Relaxed structures from a DFT study of interstitial H near the interface of amorphous Al2O3 on monolayer MoS2

They can include metastable forms and reference structures, such as a clean host or a free molecule. Learned potentials proposed many of the starting structures, and made any amorphous part.

A periodic cell (Al60H9Mo16O94S32, charge +1), relaxed in r2SCAN+rVV10:
211
Lattice="12.6898 0 0 0 10.9897 0 0 0 19.6064" pbc="T T T"
S 3.587 1.694 1.542
S 6.754 1.693 1.541
S 5.165 4.433 1.54
S 8.337 4.438 1.539
S 11.518 4.438 1.539
S 0.412 7.184 1.519
S 3.592 7.173 1.53
S 6.752 7.182 1.544
S 9.915 7.193 1.537
S 2.01 9.929 1.547
S 5.176 9.931 1.537
S 8.335 9.933 1.543
S 0.38 1.708 1.616
S 9.922 1.694 1.551
S 1.985 4.434 1.567
S 11.477 9.933 1.56
Mo 2.002 0.781 3.101
Mo 5.169 0.774 3.098
Mo 8.333 0.774 3.102
Mo 11.497 0.769 3.122
Mo 0.402 3.543 3.137
Mo 3.583 3.521 3.107
Mo 6.752 3.522 3.102
Mo 9.927 3.534 3.1
Mo 1.999 6.275 3.091
Mo 5.168 6.26 3.1
Mo 8.338 6.266 3.096
Mo 11.514 6.278 3.08
Mo 0.394 9.01 3.082
Mo 3.598 9.001 3.089
Mo 6.757 9.017 3.101
Mo 9.914 9.018 3.111
S 11.5 4.477 4.649
S 0.409 7.188 4.644
S 9.93 7.183 4.65
S 1.99 9.908 4.606
S 0.408 1.691 4.677
S 3.587 1.683 4.652
S 6.749 1.691 4.662
S 9.915 1.703 4.657
S 5.168 4.432 4.665
S 8.339 4.439 4.662
S 2.004 4.459 4.672
S 3.584 7.18 4.656
S 6.753 7.182 4.658
S 5.167 9.931 4.656
S 8.333 9.935 4.67
S 11.512 9.922 4.665
H 1.939 10.649 6.591
H 8.296 7.038 6.741
H 8.995 1.974 7.064
H 3.195 2.299 7.318
O 11.4 3.49 7.329
O 2.229 2.618 7.372
O 2.261 10.91 7.468
O 10.541 9.124 7.643
O 11.668 6.559 7.656
O 8.503 6.888 7.676
O 12.329 0.631 7.836
O 4.711 2.021 7.789
O 9.422 1.65 7.863
O 6.644 4.525 7.946
O 0.75 8.891 7.85
O 1.087 5.327 8.043
O 3.866 4.779 8.094
Al 12.019 4.874 8.111
Al 10.234 7.515 8.135
Al 11.214 2.006 8.151
Al 11.986 9.858 8.207
Al 1.317 1.305 8.251
Al 0.783 7.132 8.262
O 2.734 7.568 8.299
Al 5.257 3.589 8.387
O 4.52 9.89 8.431
Al 2.221 4.056 8.456
Al 7.111 6.045 8.543
Al 2.52 9.375 8.454
O 5.61 7.117 8.573
Al 5.168 0.601 8.702
Al 3.951 6.403 8.758
O 6.837 1.102 9.153
O 0.499 2.746 9.252
Al 8.565 1.429 9.421
Al 5.486 8.711 9.353
O 2.346 1.093 9.69
O 10.117 7.144 9.836
O 10.855 1.917 9.922
O 11.601 4.816 9.852
O 0.271 7.29 9.975
O 12.003 9.884 10
O 2.655 3.774 10.149
O 9.367 0.037 10.163
O 5.291 3.413 10.196
O 7.598 6.092 10.249
O 6.832 9.386 10.192
O 2.17 9.636 10.234
O 4.861 0.548 10.51
O 3.705 6.163 10.527
Al 1.663 2.412 10.657
O 8.05 2.533 10.719
Al 11.806 3.248 10.656
Al 11.558 6.399 10.729
Al 11.2 0.269 10.819
Al 6.21 1.927 10.866
O 4.648 8.558 10.901
Al 0.585 8.834 10.868
Al 3.136 0.131 10.958
Al 8.185 10.107 11.009
Al 4.01 4.459 11.114
Al 8.907 7.037 11.201
O 0.097 0.873 11.452
Al 3.413 7.557 11.642
Al 6.855 5.516 11.738
O 9.064 8.752 11.652
Al 5.639 9.931 11.744
O 0.512 3.219 11.851
O 7.076 0.156 12.014
O 10.584 3.516 12.031
O 2.631 1.684 12.148
Al 8.89 3.057 12.15
O 10.246 6.241 12.084
O 1.75 7.946 12.15
O 12.007 8.331 12.22
O 5.329 4.946 12.303
O 12.579 5.685 12.256
O 3.94 10.345 12.439
O 10.592 10.724 12.528
O 5.882 2.264 12.639
O 7.732 4.268 12.703
O 2.877 4.395 12.651
O 7.737 6.746 12.657
Al 10.421 8.953 12.731
Al 0.77 1.539 12.914
Al 1.014 4.429 13.1
Al 10.965 4.933 13.069
Al 0.452 7.17 13.122
O 6.239 9.011 13.202
O 8.897 1.744 13.339
O 4.008 7.142 13.329
Al 7.097 1.232 13.628
Al 3.224 2.723 13.631
Al 6.099 3.818 13.701
O 1.509 0.085 13.824
Al 10.362 0.9 13.815
Al 3.232 10.849 13.904
Al 3.39 5.608 14.034
O 12.038 1.491 14.137
Al 8.134 5.747 14.063
O 1.49 2.862 14.16
O 1.554 5.885 14.165
Al 4.933 8.389 14.181
O 12.192 4.346 14.318
O 9.668 4.827 14.299
O 9.595 8.636 14.338
O 4.35 3.913 14.501
O 3.797 1.328 14.689
O 12.107 7.172 14.684
H 11.108 9.612 14.689
O 6.883 2.613 14.825
O 6.597 5.272 14.803
Al 7.517 9.106 14.752
O 12.071 9.671 14.771
O 7.048 10.887 14.825
O 3.724 9.526 14.977
Al 0.397 0.041 15.146
O 10.077 0.266 15.446
Al 12.63 2.858 15.402
O 6.053 8.253 15.518
O 8.516 6.673 15.631
Al 10.22 7.222 15.59
Al 0.091 5.656 15.663
O 3.674 5.907 15.828
Al 9.96 4.413 16.028
Al 12.671 8.382 16.03
O 10.84 2.862 16.249
O 0.533 1.34 16.331
Al 4.456 4.372 16.267
O 1.226 9.676 16.264
Al 4.111 1.489 16.445
O 11.035 5.758 16.383
O 0.706 4.146 16.501
O 8.193 9.577 16.528
Al 7.067 2.799 16.577
Al 7.148 5.561 16.572
O 1.018 7.019 16.632
Al 2.961 9.576 16.567
Al 9.888 9.871 16.636
Al 7.035 0.054 16.655
O 10.958 8.474 16.717
Al 9.927 1.465 16.779
O 3.385 3.058 16.844
O 8.386 4.182 16.762
O 5.77 1.361 16.901
O 5.956 4.131 17.046
O 8.206 1.45 17.076
Al 2.694 6.65 17.144
Al 5.614 8.1 17.217
O 3.054 0.254 17.261
O 3.692 8.167 17.362
Al 2.001 3.866 17.651
O 6.409 6.69 17.684
O 5.929 9.833 17.698
Al 1.404 0.833 17.756
O 10.435 0.116 17.887
O 2.668 5.327 18.234
H 11.334 0.002 18.301
H 5.445 10.246 18.423
O 1.573 2.412 18.611
O 0.286 10.868 18.658
H 0.522 10.211 19.316
H 1.05 2.433 19.436

A periodic cell (Al60H9Mo16O94S32, charge +1), relaxed in r2SCAN+rVV10:
211
Lattice="12.6898 0 0 0 10.9897 0 0 0 19.6064" pbc="T T T"
S 3.558 1.692 1.519
S 6.724 1.691 1.517
S 9.893 1.689 1.526
S 1.956 4.434 1.541
S 5.137 4.434 1.516
S 8.307 4.437 1.514
S 11.488 4.437 1.514
S 0.383 7.185 1.497
S 3.564 7.174 1.51
S 6.723 7.183 1.522
S 9.885 7.194 1.514
S 1.985 9.926 1.532
S 5.147 9.928 1.519
S 8.306 9.931 1.521
S 11.449 9.934 1.534
S 0.35 1.702 1.593
Mo 1.973 0.78 3.08
Mo 5.14 0.773 3.076
Mo 8.303 0.772 3.078
Mo 11.468 0.767 3.1
Mo 0.372 3.541 3.112
Mo 3.554 3.52 3.083
Mo 6.723 3.521 3.078
Mo 9.896 3.532 3.074
Mo 1.97 6.275 3.069
Mo 5.14 6.26 3.079
Mo 8.309 6.265 3.073
Mo 11.484 6.276 3.056
Mo 0.363 9.01 3.062
Mo 3.57 8.999 3.073
Mo 6.729 9.015 3.082
Mo 9.887 9.018 3.089
S 3.56 1.684 4.629
S 6.721 1.69 4.639
S 9.884 1.702 4.632
S 5.14 4.43 4.641
S 8.31 4.437 4.637
S 1.973 4.457 4.646
S 11.47 4.475 4.623
S 0.379 7.186 4.622
S 3.555 7.176 4.636
S 6.726 7.18 4.638
S 9.901 7.182 4.627
S 1.959 9.909 4.587
S 5.14 9.931 4.637
S 8.305 9.935 4.648
S 11.482 9.921 4.644
S 0.378 1.691 4.654
H 2.022 10.655 6.552
H 8.359 6.945 6.758
H 9.092 1.889 7.039
H 3.229 2.306 7.313
O 11.426 3.481 7.307
O 2.26 2.622 7.364
O 2.321 10.902 7.443
O 11.689 6.567 7.694
O 8.548 6.868 7.705
O 10.571 9.125 7.653
O 12.371 0.616 7.835
O 4.744 2.024 7.784
O 9.495 1.619 7.87
O 0.788 8.886 7.878
O 6.689 4.535 8.017
O 3.905 4.781 8.092
Al 12.042 4.866 8.082
O 1.108 5.329 8.056
Al 1.358 1.293 8.226
Al 11.286 2.014 8.18
Al 10.25 7.528 8.168
Al 12.017 9.857 8.204
Al 0.8 7.128 8.28
O 2.766 7.556 8.301
Al 5.294 3.587 8.396
Al 2.263 4.064 8.44
Al 2.594 9.367 8.419
O 4.591 9.874 8.424
Al 7.164 6.053 8.61
O 5.661 7.122 8.588
Al 5.204 0.597 8.686
Al 4.005 6.407 8.754
O 6.869 1.062 9.133
O 0.474 2.712 9.227
Al 8.591 1.4 9.403
Al 5.577 8.716 9.37
O 2.372 1.096 9.67
O 11.598 4.802 9.821
O 10.856 1.916 9.948
O 10.126 7.189 9.881
O 0.255 7.309 10.013
O 12.04 9.87 10.006
O 2.641 3.756 10.136
O 9.391 0.013 10.167
O 5.285 3.386 10.2
O 2.238 9.647 10.189
O 7.636 6.174 10.322
O 6.933 9.328 10.257
O 4.894 0.536 10.503
O 3.733 6.147 10.515
Al 1.637 2.386 10.64
O 8.048 2.561 10.65
Al 11.789 3.257 10.668
Al 11.558 6.35 10.695
Al 11.207 0.258 10.817
Al 0.694 8.869 10.778
Al 3.17 0.15 10.946
Al 6.234 1.919 10.865
O 4.699 8.556 10.891
Al 4.02 4.43 11.1
Al 8.257 10.1 11.099
Al 8.97 7.141 11.314
O 0.129 0.861 11.423
Al 3.478 7.543 11.626
O 0.499 3.216 11.836
Al 6.853 5.608 11.792
Al 5.659 9.932 11.77
O 9.205 8.829 11.855
O 7.088 0.16 12.024
O 10.566 3.61 12.013
O 2.607 1.635 12.145
Al 8.861 3.141 12.07
O 10.36 6.361 12.136
O 1.8 7.953 12.098
O 12.642 5.721 12.222
O 5.324 4.973 12.311
O 3.921 10.33 12.422
O 12.205 8.684 12.48
O 10.606 10.838 12.532
O 5.884 2.271 12.634
O 2.915 4.32 12.62
O 7.714 4.314 12.693
O 7.785 6.79 12.737
Al 0.753 1.526 12.912
H 12.663 9.395 12.977
Al 1.047 4.401 13.089
Al 10.98 4.994 13.103
Al 10.457 9.153 13.115
O 8.843 1.834 13.221
Al 0.638 7.088 13.163
O 6.223 9.012 13.221
O 4.039 7.127 13.305
Al 7.103 1.246 13.639
Al 3.23 2.681 13.621
Al 10.325 1.075 13.741
Al 6.098 3.806 13.709
O 1.382 10.968 13.784
Al 3.139 10.794 13.87
Al 3.49 5.552 13.99
O 12.009 1.562 14.099
O 1.49 2.84 14.138
Al 8.103 5.738 14.124
O 1.661 5.843 14.104
Al 4.917 8.381 14.194
O 12.215 4.38 14.306
O 9.655 4.851 14.304
O 4.347 3.863 14.511
O 9.435 8.634 14.524
O 12.242 7.175 14.628
O 3.735 1.26 14.661
O 6.894 2.614 14.837
O 6.55 5.255 14.808
Al 7.471 9.15 14.802
O 6.966 10.91 14.835
O 3.645 9.47 14.937
O 11.698 9.767 14.898
Al 0.262 10.956 15.144
O 9.775 0.449 15.243
Al 12.607 2.842 15.392
O 6.024 8.252 15.54
Al 0.058 5.654 15.69
O 3.699 5.895 15.787
O 8.414 6.574 15.76
Al 10.037 7.164 15.871
Al 9.909 4.364 16.027
Al 12.563 8.361 15.993
Al 10.039 9.836 16.079
O 10.81 2.843 16.222
O 1.149 9.62 16.183
O 0.522 1.307 16.278
Al 4.391 4.338 16.305
Al 4.09 1.419 16.412
O 10.998 5.719 16.379
O 0.674 4.127 16.495
Al 2.881 9.523 16.527
O 8.26 9.627 16.474
Al 7.025 2.752 16.604
Al 7.067 5.502 16.614
O 0.989 6.983 16.646
Al 7.076 0.026 16.688
Al 9.858 1.426 16.71
O 3.338 2.98 16.808
O 8.34 4.138 16.775
O 10.919 8.369 16.779
O 5.743 1.317 16.894
O 5.903 4.082 17.061
Al 2.682 6.615 17.094
O 3.014 0.192 17.216
O 8.169 1.449 17.176
Al 5.572 8.081 17.233
O 3.647 8.147 17.341
O 10.6 0.023 17.492
Al 1.977 3.809 17.625
Al 1.379 0.803 17.712
O 6.309 6.641 17.706
O 5.958 9.792 17.728
O 2.737 5.251 18.143
H 11.367 10.865 18.084
H 5.467 10.219 18.44
O 1.533 2.372 18.587
O 0.328 10.81 18.648
H 0.592 10.093 19.226
H 0.998 2.378 19.406

A periodic cell (Al60H9Mo16O94S32, net moment 1 μB), relaxed in r2SCAN+rVV10:
211
Lattice="12.6898 0 0 0 10.9897 0 0 0 19.6064" pbc="T T T"
S 3.634 1.631 1.52
S 6.803 1.63 1.521
S 9.972 1.629 1.527
S 2.038 4.37 1.545
S 5.215 4.373 1.521
S 8.387 4.376 1.518
S 11.569 4.375 1.516
S 0.463 7.123 1.497
S 3.642 7.115 1.511
S 6.802 7.122 1.525
S 9.965 7.133 1.515
S 2.062 9.865 1.524
S 5.223 9.869 1.522
S 8.386 9.871 1.523
S 11.53 9.871 1.534
S 0.433 1.643 1.596
Mo 2.052 0.715 3.079
Mo 5.218 0.713 3.079
Mo 8.384 0.712 3.082
Mo 11.548 0.705 3.098
Mo 0.454 3.481 3.116
Mo 3.632 3.459 3.088
Mo 6.802 3.461 3.082
Mo 9.978 3.47 3.077
Mo 2.049 6.213 3.069
Mo 5.218 6.2 3.082
Mo 8.39 6.205 3.076
Mo 11.563 6.216 3.058
Mo 3.645 8.941 3.075
Mo 0.446 8.951 3.059
Mo 6.808 8.956 3.083
Mo 9.967 8.957 3.091
S 3.635 1.621 4.633
S 6.8 1.629 4.642
S 9.968 1.639 4.636
S 2.053 4.399 4.65
S 5.218 4.37 4.645
S 8.391 4.375 4.641
S 11.551 4.414 4.625
S 0.458 7.127 4.622
S 3.633 7.116 4.638
S 6.804 7.121 4.639
S 9.981 7.121 4.63
S 2.037 9.846 4.591
S 5.218 9.871 4.639
S 11.565 9.86 4.644
S 0.457 1.627 4.654
S 8.385 9.874 4.65
H 1.949 10.644 6.571
H 8.312 6.992 6.762
H 9.042 2.092 7.094
H 3.203 2.341 7.299
O 2.23 2.647 7.342
O 11.355 3.537 7.329
O 2.266 10.917 7.445
O 10.527 9.165 7.636
O 11.636 6.604 7.679
O 8.502 6.906 7.708
O 12.33 0.662 7.821
O 4.698 2.052 7.771
O 0.736 8.916 7.848
O 9.436 1.685 7.872
O 6.629 4.57 8.01
O 1.057 5.359 8.046
O 3.837 4.799 8.096
Al 11.987 4.917 8.109
Al 1.328 1.326 8.213
Al 11.242 2.055 8.178
Al 10.213 7.572 8.176
Al 11.976 9.893 8.198
Al 0.758 7.162 8.282
O 2.715 7.588 8.304
Al 5.233 3.617 8.398
O 4.528 9.906 8.431
Al 2.178 4.067 8.463
Al 2.508 9.392 8.46
Al 7.11 6.089 8.604
O 5.604 7.153 8.572
Al 5.133 0.627 8.694
Al 3.946 6.428 8.748
O 6.802 1.098 9.125
O 0.487 2.781 9.191
Al 8.517 1.429 9.392
Al 5.52 8.744 9.364
O 2.352 1.121 9.654
O 11.56 4.864 9.847
O 10.877 1.954 9.943
O 10.093 7.25 9.886
O 0.228 7.332 9.991
O 11.992 9.922 9.986
O 9.348 0.071 10.152
O 5.236 3.399 10.195
O 2.607 3.78 10.154
O 6.882 9.372 10.235
O 2.142 9.667 10.23
O 7.588 6.216 10.308
O 4.842 0.551 10.51
O 3.703 6.173 10.51
Al 1.598 2.397 10.641
O 8.006 2.598 10.637
Al 11.759 3.319 10.679
Al 11.517 6.436 10.75
Al 11.212 0.313 10.805
Al 6.189 1.94 10.867
O 4.647 8.585 10.887
Al 0.548 8.878 10.88
Al 3.105 0.158 10.953
Al 3.982 4.465 11.106
Al 8.224 10.13 11.081
Al 8.923 7.178 11.307
O 0.169 0.912 11.388
Al 3.437 7.558 11.627
Al 5.616 9.978 11.743
O 0.475 3.257 11.831
Al 6.83 5.639 11.785
O 9.165 8.865 11.831
O 7.045 0.21 11.99
O 10.543 3.567 12.031
O 2.606 1.693 12.14
Al 8.828 3.152 12.064
O 10.222 6.255 12.093
O 1.75 7.91 12.089
O 5.309 4.992 12.284
O 12.553 5.728 12.254
O 12.039 8.442 12.303
O 3.885 10.356 12.427
O 10.627 10.871 12.488
O 5.856 2.311 12.631
O 2.857 4.416 12.638
O 7.703 4.348 12.687
O 7.729 6.832 12.735
Al 0.751 1.558 12.911
Al 10.541 9.157 13.025
Al 0.984 4.451 13.091
Al 10.935 4.976 13.097
O 8.81 1.837 13.212
Al 0.433 7.2 13.157
O 6.193 9.057 13.184
O 3.991 7.159 13.324
Al 7.071 1.28 13.626
Al 3.203 2.739 13.616
Al 10.309 1.081 13.709
Al 6.08 3.855 13.694
O 1.42 0.069 13.814
Al 3.157 10.864 13.887
Al 3.359 5.624 14.025
H 1.519 8.532 13.978
O 11.998 1.565 14.082
O 1.471 2.88 14.132
Al 8.111 5.776 14.107
O 1.524 5.889 14.157
Al 4.905 8.425 14.17
O 12.165 4.356 14.308
O 9.639 4.845 14.325
O 4.327 3.926 14.485
O 9.43 8.731 14.451
O 3.751 1.334 14.665
O 11.981 7.12 14.671
O 6.866 2.653 14.828
O 6.558 5.294 14.81
Al 7.493 9.175 14.758
O 6.94 10.937 14.808
O 3.657 9.53 14.95
O 11.727 9.754 14.868
Al 0.241 10.983 15.103
O 9.787 0.446 15.217
Al 12.585 2.851 15.386
O 6.025 8.269 15.5
Al 0.042 5.646 15.672
O 8.485 6.617 15.716
O 3.632 5.904 15.819
Al 10.179 7.11 15.757
Al 12.541 8.404 15.947
Al 9.909 4.358 16.047
Al 10.009 9.804 16.019
O 10.797 2.83 16.224
O 0.491 1.322 16.264
Al 4.423 4.372 16.252
O 1.12 9.687 16.272
Al 4.084 1.475 16.422
O 8.233 9.655 16.446
O 0.676 4.13 16.478
O 11.016 5.659 16.454
Al 2.871 9.563 16.527
Al 7.023 2.789 16.595
Al 7.103 5.551 16.596
O 0.956 7.036 16.581
Al 7.061 0.053 16.652
Al 9.852 1.409 16.686
O 3.359 3.052 16.826
O 8.335 4.165 16.788
O 10.903 8.373 16.752
O 5.738 1.356 16.897
O 8.163 1.47 17.143
O 5.91 4.13 17.053
Al 2.623 6.651 17.111
O 3.013 0.237 17.209
Al 5.569 8.11 17.192
O 3.628 8.171 17.33
O 10.579 0.011 17.478
Al 1.964 3.845 17.626
Al 1.348 0.792 17.683
O 6.33 6.688 17.681
O 5.931 9.823 17.69
H 11.327 10.884 18.09
O 2.591 5.328 18.21
H 5.417 10.261 18.378
O 1.519 2.374 18.554
O 0.372 10.858 18.766
H 0.471 9.91 18.863
H 1.031 2.373 19.399

A periodic cell (Al60H9Mo16O94S32, net moment 1 μB), relaxed in r2SCAN+rVV10:
211
Lattice="12.6898 0 0 0 10.9897 0 0 0 19.6064" pbc="T T T"
S 3.598 1.732 1.535
S 6.764 1.732 1.534
S 9.93 1.733 1.546
S 5.175 4.472 1.536
S 8.347 4.477 1.534
S 11.526 4.478 1.535
S 0.422 7.223 1.518
S 3.603 7.208 1.527
S 6.763 7.22 1.542
S 9.924 7.232 1.536
S 2.02 9.966 1.548
S 5.189 9.967 1.53
S 8.345 9.97 1.54
S 0.389 1.744 1.618
S 1.994 4.471 1.561
S 11.483 9.968 1.561
Mo 2.016 0.821 3.095
Mo 5.178 0.811 3.087
Mo 8.341 0.813 3.092
Mo 11.498 0.803 3.116
Mo 0.41 3.585 3.129
Mo 3.59 3.558 3.098
Mo 6.762 3.562 3.093
Mo 9.933 3.574 3.092
Mo 2.006 6.311 3.084
Mo 5.179 6.296 3.094
Mo 8.347 6.303 3.09
Mo 11.523 6.317 3.075
Mo 0.397 9.044 3.08
Mo 3.614 9.035 3.081
Mo 6.766 9.053 3.095
Mo 9.92 9.055 3.108
S 3.601 1.722 4.639
S 6.758 1.729 4.649
S 9.921 1.743 4.645
S 11.509 4.517 4.636
S 0.42 7.223 4.636
S 3.595 7.216 4.646
S 9.938 7.22 4.643
S 2.003 9.947 4.595
S 5.179 9.97 4.644
S 0.416 1.728 4.662
S 2.014 4.495 4.66
S 5.178 4.468 4.652
S 8.347 4.476 4.651
S 6.764 7.219 4.651
S 8.34 9.975 4.66
S 11.519 9.959 4.657
H 2.005 10.658 6.568
H 8.3 6.987 6.725
H 8.973 1.793 6.992
H 3.179 2.284 7.303
O 11.408 3.449 7.318
O 2.218 2.606 7.379
O 2.255 10.894 7.479
O 11.663 6.536 7.68
O 8.5 6.867 7.668
O 10.529 9.107 7.663
O 12.32 0.605 7.841
O 9.398 1.595 7.833
O 4.703 2.013 7.8
O 0.741 8.867 7.877
O 6.655 4.512 7.983
Al 11.176 1.961 8.108
O 3.878 4.774 8.084
Al 12.017 4.839 8.084
O 1.081 5.312 8.061
Al 10.22 7.494 8.127
Al 1.304 1.289 8.25
Al 11.977 9.837 8.206
Al 0.763 7.112 8.281
O 2.723 7.551 8.326
Al 5.262 3.577 8.384
Al 2.239 4.054 8.435
O 4.523 9.876 8.433
Al 2.506 9.358 8.454
Al 7.118 6.04 8.552
O 5.616 7.111 8.572
Al 5.159 0.586 8.694
Al 3.961 6.396 8.75
O 6.828 1.074 9.149
O 0.494 2.714 9.271
Al 8.558 1.399 9.403
Al 5.496 8.703 9.35
O 2.344 1.079 9.69
O 11.584 4.762 9.826
O 10.097 7.121 9.834
O 10.822 1.887 9.886
O 0.228 7.28 10.006
O 11.989 9.86 10.005
O 2.663 3.775 10.132
O 9.35 0.003 10.15
O 5.287 3.393 10.198
O 6.845 9.352 10.212
O 2.157 9.628 10.239
O 7.594 6.111 10.266
O 4.861 0.526 10.511
O 3.723 6.148 10.52
Al 1.686 2.416 10.644
Al 11.815 3.188 10.626
O 8.045 2.515 10.696
Al 11.529 6.327 10.685
Al 11.167 0.243 10.804
Al 6.21 1.909 10.86
O 4.643 8.553 10.889
Al 0.574 8.834 10.873
Al 3.133 0.116 10.954
Al 8.192 10.082 11.034
Al 4.022 4.445 11.106
Al 8.919 7.045 11.225
O 0.047 0.862 11.461
Al 3.419 7.54 11.627
O 9.095 8.749 11.706
Al 5.632 9.922 11.741
O 0.52 3.2 11.84
Al 6.857 5.524 11.75
O 7.073 0.143 12.014
O 10.588 3.493 12.01
O 2.627 1.667 12.137
Al 8.884 3.052 12.12
O 10.27 6.236 12.082
O 1.75 7.913 12.128
O 12.581 5.66 12.227
O 5.331 4.942 12.306
O 12.057 8.451 12.362
O 3.929 10.328 12.435
O 10.554 10.743 12.511
O 5.877 2.254 12.633
O 2.888 4.367 12.634
O 7.732 4.258 12.688
O 7.756 6.735 12.68
Al 0.765 1.536 12.898
Al 10.388 9.003 12.871
Al 1.023 4.401 13.09
Al 10.97 4.905 13.059
Al 0.475 7.113 13.104
O 6.221 8.997 13.196
O 8.882 1.753 13.312
O 4.006 7.129 13.312
Al 7.095 1.225 13.627
Al 3.23 2.703 13.627
Al 6.096 3.804 13.703
H 12.378 9.418 13.72
O 1.501 0.071 13.807
Al 10.366 0.933 13.78
Al 3.225 10.832 13.901
Al 3.41 5.584 14.012
O 12.044 1.497 14.125
Al 8.138 5.716 14.076
O 1.567 5.861 14.133
O 1.498 2.847 14.151
Al 4.918 8.374 14.18
O 12.2 4.328 14.304
O 9.674 4.795 14.289
O 9.471 8.638 14.411
O 4.345 3.896 14.502
O 12.064 9.665 14.627
O 3.795 1.307 14.682
O 12.107 7.132 14.652
Al 7.494 9.106 14.748
O 6.88 2.601 14.822
O 6.594 5.253 14.796
O 7.013 10.883 14.82
O 3.697 9.503 14.971
Al 0.396 0.025 15.144
O 10.037 0.302 15.368
Al 12.619 2.838 15.402
O 6.039 8.238 15.512
Al 10.206 7.179 15.617
Al 0.085 5.629 15.658
O 8.527 6.593 15.669
O 3.682 5.905 15.796
Al 9.944 4.383 16.031
Al 12.663 8.355 15.971
O 10.831 2.836 16.243
O 1.195 9.656 16.235
O 0.527 1.32 16.325
Al 4.427 4.362 16.284
Al 4.102 1.464 16.444
O 11.038 5.722 16.377
Al 9.896 9.823 16.386
O 0.701 4.125 16.493
O 8.182 9.572 16.5
Al 7.053 2.768 16.58
Al 7.134 5.523 16.578
O 1.019 6.997 16.591
O 10.985 8.457 16.648
Al 2.933 9.561 16.567
Al 7.035 0.029 16.663
Al 9.917 1.42 16.764
O 3.365 3.029 16.829
O 8.371 4.142 16.763
O 5.762 1.339 16.897
O 5.938 4.103 17.034
O 8.197 1.427 17.076
Al 2.694 6.637 17.113
O 3.029 0.238 17.242
Al 5.602 8.081 17.215
O 3.675 8.152 17.346
O 10.455 0.017 17.747
Al 1.991 3.839 17.653
O 6.38 6.659 17.666
O 5.917 9.807 17.7
Al 1.386 0.824 17.77
O 2.706 5.297 18.176
H 11.312 10.876 18.223
H 5.512 10.181 18.494
O 1.551 2.4 18.612
O 0.293 10.806 18.624
H 0.513 10.282 19.399
H 1.066 2.407 19.468
